First-principles data

According to HSE06 ΔSCF on r2SCAN geometries, a pair made of silicon-site carbon and a lithium interstitial in alpha-quartz silica (charge +1, atom: Li with 4 O at 1.95 to 2.03 Å and 1 C at 2.50 Å, part of the defect) (remark: such values missed their lab check, which had only other elements) has a core-level Li 1s binding-energy shift (relative to interstitial Li at charge +1) of 0.07 eV.

According to HSE06 ΔSCF on r2SCAN geometries, Zn on Si's site next to interstitial Li in diamond cubic Si [Fd-3m] (charge -1, atom: Li with 1 Zn at 2.33 Å and 9 Si at 2.50 to 2.82 Å, part of the defect) (remark: such values missed their lab check, which had only other elements; one k-point can split like atoms by about 0.3 eV) has a core-level Li 1s binding-energy shift (relative to interstitial Li at charge +1) of -1.20 eV.

According to HSE06 ΔSCF on r2SCAN geometries, indium-site lithium in bixbyite indium oxide (charge 0, on the In site with 6 O at 2.13 to 2.23 Å, atom: Li with 6 O at 2.10 to 2.24 Å, part of the defect) (remark: such values missed their lab check, which had only other elements) has a core-level Li 1s binding-energy shift (relative to Li on In's site at charge -2) of 0.56 eV.

According to HSE06 ΔSCF on r2SCAN geometries, a pair made of gallium-site aluminum and zinc-site lithium in IGZO [P2/m] (Ga and Zn ordered in rows, charge -1, atom: Li with 5 O at 1.95 to 2.47 Å, part of the defect) (remark: such values missed their lab check, which had only other elements) has a core-level Li 1s binding-energy shift (relative to Li on Zn's site at charge -1) of 0.02 eV.

At the PBEsol ΔSCF on r2SCAN geometries level, a pair made of zinc-site lithium and zinc-site silicon in zinc oxide (charge +1, atom: Li with 4 O at 1.92 to 2.22 Å, part of the defect) (remark: such values missed their lab check, which had only other elements) shows a core-level Li 1s binding-energy shift (relative to Li on Zn's site at charge -1) of 1.09 eV.